DFT results

With PBEsol, we obtain for the Li2CuAl (001) surface (space group Pmmm) a surface energy of 0.88 J/m2.